Simulation summary

* InGaZnO<sub>4</sub> with an amorphous structure, O atom (bonded to 1 In, 1 Ga and 1 Zn; 2.71 Å from the defect) at an O vacancy holding one H (charge +1; as H on metal; the missing O was bonded to 1 Ga and 2 Zn; nearest metals Ga at 1.7 Å, Zn at 2.2 Å, Zn at 2.3 Å, Ga at 3.2 Å and Ga at 3.4 Å): r2SCAN (remark: not checked against measurements; a learned potential made the glass; without the cell's charged background, about 0.2 eV higher per unit of positive charge; with the core hole its sign may differ) initial-state O 1s binding-energy shift (relative to its element's mean in the defect-free film) 0.41 eV, initial-state O 1s binding-energy shift (relative to the same atom without the defect) 0.20 eV
* clean Cu(111), ordered monolayer of the thiol C6H5F9S (R-SH → RS* + ½ H2, R = 1H,1H,2H,2H-perfluorohexyl), 1-molecule cell, 3.04 molecules/nm²: rev-vdW-DF2 (remark: not checked against measurements) work function of the uncoated surface 5.06 eV
* the gas-phase dissociative electron attachment e⁻ + TiMeF2 → TiMeF⁻ + F: CCSD(T)//ωB97X-D3(BJ) (remark: not checked against measurements; spin-contaminated) thermochemical threshold energy at 0 K 5.79 eV
* VOBr → VBr + O (gas phase): PBE0-D3(BJ)//ωB97X-D3(BJ) (remark: not checked against measurements) bond dissociation energy at 0 K 6.20 eV
* clean Ru(0001), methoxo(methyl)bis(methylcyclopentadienyl)hafnium adsorbed on a full inhibitor layer of aniline (bound by aniline → C6H6N* + ½ H2; 1.9 per nm²), less one molecule per cell,, 1.57 nm² periodic slab, gas held at 10 Pa: transition-state theory on rev-vdW-DF2//r²SCAN+rVV10 (remark: not checked against measurements; with estimated vibrations) log10 of the equilibrium fractional coverage by the intact molecule, ignoring reactions (250 °C) -2.5
* B-tantalum pentoxide, platinum at the tantalum position, best-case growth conditions for incorporation, μ_Pt = 0 eV and μ_Ta = -8.07 eV with the elemental standard states as zero: r²SCAN with HSE06 band edges (remark: not converged with the cell's size; not checked against measurements) formation energy with Fermi level at valence band top (charge +3) -0.41 eV
* ReAl<sub>12</sub> (Im-3), r2SCAN lattice parameters and atomic positions: r²SCAN + spin-orbit coupling + Boltzmann transport with a constant mean free path (remark: the same calculation in r2SCAN missed its lab check) apparent carrier density from the size of the mean Hall coefficient at 295 K 0.646 ×10²² cm⁻³, Hall mobility at 295 K per nm of mean free path 4.11 cm²/(V s)
* the reaction Mo(NH3)(Cp)* → Mo(Cp)* + NH3* on Mo/N-terminated β-Mo2N(001): harmonic transition-state theory on rev-vdW-DF2 (remark: this method missed its lab check on barriers) log10 of the forward rate constant in s⁻¹ (200 °C) 12.5, log10 of the forward rate constant in s⁻¹ (300 °C) 12.7, log10 of the forward rate constant in s⁻¹ (400 °C) 12.8